First-principles data

Formula	Symmetry	System	Theory	Remark	Result
HfS₃ (hafnium trisulfide)	P2₁/m, #11	iridium-on-hafnium substitution, 25% Ir-doped	HSE06+D3(BJ)	-	calculated electronic gap between occupied and empty levels 0.994 eV; total spin magnetic moment of the cell 1 Bohr magnetons; maximum local spin moment 0.408 Bohr magnetons
PbS₂Sn	R3̄m, #166	gallium-on-tin substitution, sublattice concentration 1/8	HSE06	-	calculated electronic gap between occupied and empty levels 0.000 eV
Pt₂Se₁₀Sn₂Ti	P3m1, #156	-	HSE06	-	calculated electronic gap between occupied and empty levels 0.043 eV
O₃PtSr	Cmcm, #63	neutral hydrogen in an interstitial position, 30-atom supercell	B1WC	-	calculated electronic gap between occupied and empty levels 1.031 eV; total spin magnetic moment of the cell 0.996 Bohr magnetons; maximum local spin moment 0.306 Bohr magnetons
Hf₃S₆Se₄Zr₂	P3m1, #156	scandium-on-zirconium substitution (next to 6 S), sublattice concentration 1/6	SCAN+rVV10	-	calculated electronic gap between occupied and empty levels 0.000 eV
Al₂Ga₄N₅P	R3, #146	neutral vacancy on the nitrogen sublattice (site 1 of 3), 24-atom supercell	GW (G0W0 from r2SCAN)	-	calculated electronic gap between occupied and empty levels 1.161 eV
rock-salt gallium(III) nitride	-	europium-on-gallium substitution, sublattice concentration 1/27	HSE06	-	calculated electronic gap between occupied and empty levels 2.072 eV; total spin magnetic moment of the cell 6 Bohr magnetons; maximum local spin moment 5.937 Bohr magnetons
Al₂AsIn₂Sb₃	Pm, #6	tin-on-indium substitution (next to 4 Sb), sublattice concentration 1/8	LDA	-	calculated electronic gap between occupied and empty levels 0.000 eV
CrAs₂ (chromium diarsenide)	Pnn2, #34	neutral vacancy on the arsenic sublattice, 36-atom supercell	HSE06	doubtful: the moment doesn't fit the electron count, so bands are partly filled on this k-mesh	calculated electronic gap between occupied and empty levels 0.000 eV; total spin magnetic moment of the cell 0.750 Bohr magnetons; maximum local spin moment 3.286 Bohr magnetons
As₄Ga₃In	Pm, #6	neutral indium self-interstitial, 32-atom supercell	LDA	doubtful: a label or description may not fit the structure that was computed	calculated electronic gap between occupied and empty levels 0.000 eV
SeTe₃W₂	P3̄m1, #164	neutral tungsten-on-tellurium antisite (site 1 of 3), 48-atom supercell	HSE06	-	calculated electronic gap between occupied and empty levels 0.000 eV
HMgN	Ama2, #40	carbon-on-nitrogen substitution, sublattice concentration 1/16	DD-r2SCANH	-	calculated electronic gap between occupied and empty levels 3.376 eV; total spin magnetic moment of the cell 1 Bohr magnetons; maximum local spin moment 0.180 Bohr magnetons
wolframite-type scandium niobate	-	zinc-on-niobium substitution, sublattice concentration 1/4	M05-2X	-	calculated electronic gap between occupied and empty levels 3.301 eV; total spin magnetic moment of the cell 3 Bohr magnetons; maximum local spin moment 0.749 Bohr magnetons
GeBi2Te4	R-3m	Ti substituting for Bi, 1 in 8	revPBE0	-	calculated electronic gap between occupied and empty levels 1.459 eV; total spin magnetic moment of the cell 1 Bohr magnetons; maximum local spin moment 1.000 Bohr magnetons
ScOF (scandium oxyfluoride)	Fddd, #70	titanium-on-scandium substitution, sublattice concentration 1/8	RS-DDH	-	calculated electronic gap between occupied and empty levels 4.102 eV; total spin magnetic moment of the cell 1 Bohr magnetons; maximum local spin moment 0.890 Bohr magnetons
SnGe5	Cm	-	r²SCAN	-	calculated electronic gap between occupied and empty levels 0.023 eV
Fe₂O₁₄P₄Pb	P1̄, #2	neutral lead-on-iron antisite (site 2 of 2), 42-atom supercell	DD-RSH-CAM	not the ground state	calculated electronic gap between occupied and empty levels 2.242 eV; total spin magnetic moment of the cell 16 Bohr magnetons; maximum local spin moment 4.432 Bohr magnetons
CdPbRb₂	Cmcm, #63	neutral rubidium self-interstitial, 32-atom supercell	LDA	-	calculated electronic gap between occupied and empty levels 0.000 eV
Mg₃Pb₄S₇	R3̄m, #166	-	LDA	-	calculated electronic gap between occupied and empty levels 0.000 eV
AsGa₃PSb	P3m1, #156	neutral phosphorus-on-gallium antisite (next to 3 As and 1 P), 36-atom supercell	HSE12	-	calculated electronic gap between occupied and empty levels 0.000 eV; total spin magnetic moment of the cell 0.000 Bohr magnetons; maximum local spin moment 0.000 Bohr magnetons
ZrPdSi	Pnma	Y substituting for Zr, 1 in 8	r2SCAN-L	-	calculated electronic gap between occupied and empty levels 0.000 eV
Ge₂Si₃	I4̄m2, #119	neutral silicon self-interstitial, 30-atom supercell	GFN1-xTB (tight binding)	-	calculated electronic gap between occupied and empty levels 0.064 eV
NbAs₂ (niobium diarsenide)	C2/m, #12	zinc-on-arsenic substitution (8-fold site), sublattice concentration 1/24	TM	-	calculated electronic gap between occupied and empty levels 0.000 eV
Br₄FeLi₂	Cmmm, #65	-	r²SCAN	-	calculated electronic gap between occupied and empty levels 0.723 eV
CuI2O6	P21	N substituting for O (site 3 of 6), 1 in 24	HSE06	-	calculated electronic gap between occupied and empty levels 2.542 eV; total spin magnetic moment of the cell 5 Bohr magnetons; maximum local spin moment 0.770 Bohr magnetons
Al₃Ga₅N₇P	P3m1, #156	germanium-on-gallium substitution (site 3 of 5), sublattice concentration 1/15	SOGGA	-	calculated electronic gap between occupied and empty levels 0.000 eV
Se₅Sn₄Sr	C2/m, #12	arsenic-on-selenium substitution (site 2 of 3), sublattice concentration 1/15	HSE06	-	calculated electronic gap between occupied and empty levels 0.000 eV
HfO₆Sr₂Ti	C2/m, #12	vanadium-on-titanium substitution, sublattice concentration 1/4	r2SCAN+rVV10	-	calculated electronic gap between occupied and empty levels 0.730 eV
TiSnTe4	I-4	Sb substituting for Sn, 1 in 5	MS2	-	calculated electronic gap between occupied and empty levels 0.000 eV
low-pressure magnesium boron nitride	-	vanadium-on-magnesium substitution (3-fold site), sublattice concentration 1/24	PBE0	-	calculated electronic gap between occupied and empty levels 1.680 eV; total spin magnetic moment of the cell 3 Bohr magnetons; maximum local spin moment 2.007 Bohr magnetons
F₆HgNi	R3̄, #148	neutral vacancy on the nickel sublattice, 32-atom supercell	DD-r2SCANH	-	calculated electronic gap between occupied and empty levels 0.000 eV; total spin magnetic moment of the cell 2 Bohr magnetons; maximum local spin moment 0.223 Bohr magnetons
In3Ga2As2Sb3	R3m	-	HSE06	-	calculated electronic gap between occupied and empty levels 0.084 eV